DFT results

r²SCAN predicts that a Ga atom (with a share of the trapped electrons; neighbours O at 1.88, 1.91 and 1.95 Å; nearest metal Ga at 2.51 Å; 3.58 Å from the defect) at interstitial H (charge -1; as a hydroxyl; nearest metals Ga at 2.4 Å, Ga at 2.6 Å, Ga at 2.7 Å, Ga at 2.8 Å and Ga at 2.9 Å) in amorphous Ga2O3 (remark: not checked against measurements; a learned potential made the glass; metals trap two of the electrons, and in HSE06 such forms are almost never as stable as charge +1; includes a lasting rearrangement of the glass; without the cell's charged background, about 0.2 eV higher per unit of positive charge; with the core hole its sign may differ) has an initial-state Ga 1s core-level shift (CLS) from the mean Ga binding energy in the defect-free film of 0.20 eV and an initial-state contribution to the Ga 1s binding energy shift, referenced to the same atom with no defect present of 0.34 eV.